First-principles data

Q: What does binary-encounter-Bethe (BEB) theory on Hartree-Fock orbitals with an ωB97M-V threshold give for gaseous AlMe2(hmds) (name: (bis(trimethylsilyl)amido)dimethylaluminium) (remark: not checked against measurements)?
A: The 70 eV total electron ionisation (EI) cross-section is 33.8 Å², the 100 eV total electron ionisation (EI) cross-section is 32.6 Å², the 200 eV total electron ionisation (EI) cross-section is 25.4 Å², the 500 eV total electron ionisation (EI) cross-section is 14.6 Å² and the 1000 eV total electron ionisation (EI) cross-section is 8.81 Å².

Task: estimate the binary-encounter-Bethe (BEB) theory on G0W0 levels//ωB97X-D3(BJ) result for gaseous SnF2I (name: difluoroiodotin) (remark: not checked against measurements).
Answer: 70 eV total electron ionisation (EI) cross-section 10.6 Å², 100 eV total electron ionisation (EI) cross-section 10.3 Å², 200 eV total electron ionisation (EI) cross-section 8.27 Å², 500 eV total electron ionisation (EI) cross-section 4.93 Å² and 1000 eV total electron ionisation (EI) cross-section 3.01 Å²

Q: What does binary-encounter-Bethe (BEB) theory on G0W0 levels//ωB97X-D3(BJ) give for gaseous PtMe2 (name: dimethylplatinum) (remark: not checked against measurements)?
A: The 70 eV total electron ionisation (EI) cross-section is 15.0 Å², the 100 eV total electron ionisation (EI) cross-section is 14.4 Å², the 200 eV total electron ionisation (EI) cross-section is 11.3 Å², the 500 eV total electron ionisation (EI) cross-section is 6.65 Å² and the 1000 eV total electron ionisation (EI) cross-section is 4.03 Å².

Task: estimate the binary-encounter-Bethe (BEB) theory on G0W0 levels//ωB97X-D3(BJ) result for gaseous SH(OEt) (name: ethoxohydridosulfur) (remark: not checked against measurements).
Answer: 70 eV total electron ionisation (EI) cross-section 11.5 Å², 100 eV total electron ionisation (EI) cross-section 11.2 Å², 200 eV total electron ionisation (EI) cross-section 8.91 Å², 500 eV total electron ionisation (EI) cross-section 5.23 Å² and 1000 eV total electron ionisation (EI) cross-section 3.17 Å²

Task: estimate the binary-encounter-Bethe (BEB) theory on G0W0 levels//ωB97X-D3(BJ) result for gaseous AlF(NH2)2 (name: diamidofluoroaluminium) (remark: not checked against measurements).
Answer: 70 eV total electron ionisation (EI) cross-section 9.08 Å², 100 eV total electron ionisation (EI) cross-section 9.06 Å², 200 eV total electron ionisation (EI) cross-section 7.47 Å², 500 eV total electron ionisation (EI) cross-section 4.53 Å² and 1000 eV total electron ionisation (EI) cross-section 2.78 Å²

Task: estimate the binary-encounter-Bethe (BEB) theory on G0W0 levels//ωB97X-D3(BJ) result for gaseous HfF2Cl (name: chlorodifluorohafnium) (remark: not checked against measurements).
Answer: 70 eV total electron ionisation (EI) cross-section 9.65 Å², 100 eV total electron ionisation (EI) cross-section 9.66 Å², 200 eV total electron ionisation (EI) cross-section 8.07 Å², 500 eV total electron ionisation (EI) cross-section 4.97 Å² and 1000 eV total electron ionisation (EI) cross-section 3.08 Å²

Q: What does binary-encounter-Bethe (BEB) theory on G0W0 levels//ωB97X-D3(BJ) give for gaseous Ph (name: phenyl radical) (remark: not checked against measurements)?
A: The 70 eV total electron ionisation (EI) cross-section is 13.7 Å², the 100 eV total electron ionisation (EI) cross-section is 13.3 Å², the 200 eV total electron ionisation (EI) cross-section is 10.4 Å², the 500 eV total electron ionisation (EI) cross-section is 6.09 Å² and the 1000 eV total electron ionisation (EI) cross-section is 3.68 Å².

Task: estimate the binary-encounter-Bethe (BEB) theory on G0W0 levels//ωB97X-D3(BJ) result for gaseous SiMe3(iPr) (name: isopropyltrimethylsilane) (remark: not checked against measurements).
Answer: 70 eV total electron ionisation (EI) cross-section 22.3 Å², 100 eV total electron ionisation (EI) cross-section 21.4 Å², 200 eV total electron ionisation (EI) cross-section 16.6 Å², 500 eV total electron ionisation (EI) cross-section 9.53 Å² and 1000 eV total electron ionisation (EI) cross-section 5.72 Å²

Q: What does binary-encounter-Bethe (BEB) theory on G0W0 levels//ωB97X-D3(BJ) give for gaseous Ru(allyl)I (name: (allyl)iodoruthenium) (remark: not checked against measurements)?
A: The 70 eV total electron ionisation (EI) cross-section is 20.2 Å², the 100 eV total electron ionisation (EI) cross-section is 19.1 Å², the 200 eV total electron ionisation (EI) cross-section is 14.8 Å², the 500 eV total electron ionisation (EI) cross-section is 8.52 Å² and the 1000 eV total electron ionisation (EI) cross-section is 5.13 Å².

Q: What does binary-encounter-Bethe (BEB) theory on G0W0 levels//ωB97X-D3(BJ) give for gaseous RhBr(CO)2 (name: bromodicarbonylrhodium) (remark: not checked against measurements)?
A: The 70 eV total electron ionisation (EI) cross-section is 15.9 Å², the 100 eV total electron ionisation (EI) cross-section is 15.7 Å², the 200 eV total electron ionisation (EI) cross-section is 12.8 Å², the 500 eV total electron ionisation (EI) cross-section is 7.75 Å² and the 1000 eV total electron ionisation (EI) cross-section is 4.75 Å².

Q: What does binary-encounter-Bethe (BEB) theory on G0W0 levels//ωB97X-D3(BJ) give for gaseous PtBr4 (name: platinum tetrabromide) (remark: not checked against measurements; a ground state's spin is unsure)?
A: The 70 eV total electron ionisation (EI) cross-section is 23.5 Å², the 100 eV total electron ionisation (EI) cross-section is 22.1 Å², the 200 eV total electron ionisation (EI) cross-section is 16.8 Å², the 500 eV total electron ionisation (EI) cross-section is 9.58 Å² and the 1000 eV total electron ionisation (EI) cross-section is 5.73 Å².

Q: What does binary-encounter-Bethe (BEB) theory on G0W0 levels//ωB97X-D3(BJ) give for gaseous Ir(acac)(CO)2 (name: (acetylacetonato)dicarbonyliridium) (remark: not checked against measurements)?
A: The 70 eV total electron ionisation (EI) cross-section is 28.2 Å², the 100 eV total electron ionisation (EI) cross-section is 28.0 Å², the 200 eV total electron ionisation (EI) cross-section is 23.0 Å², the 500 eV total electron ionisation (EI) cross-section is 13.9 Å² and the 1000 eV total electron ionisation (EI) cross-section is 8.54 Å².

Q: What does binary-encounter-Bethe (BEB) theory on G0W0 levels//ωB97X-D3(BJ) give for gaseous SeMe(CF3) (name: methyl(trifluoromethyl)selenium) (remark: not checked against measurements)?
A: The 70 eV total electron ionisation (EI) cross-section is 11.5 Å², the 100 eV total electron ionisation (EI) cross-section is 11.6 Å², the 200 eV total electron ionisation (EI) cross-section is 9.84 Å², the 500 eV total electron ionisation (EI) cross-section is 6.11 Å² and the 1000 eV total electron ionisation (EI) cross-section is 3.80 Å².

Task: estimate the binary-encounter-Bethe (BEB) theory on G0W0 levels//ωB97X-D3(BJ) result for gaseous AsF (name: arsenic monofluoride) (remark: not checked against measurements).
Answer: 70 eV total electron ionisation (EI) cross-section 4.84 Å², 100 eV total electron ionisation (EI) cross-section 4.74 Å², 200 eV total electron ionisation (EI) cross-section 3.83 Å², 500 eV total electron ionisation (EI) cross-section 2.30 Å² and 1000 eV total electron ionisation (EI) cross-section 1.41 Å²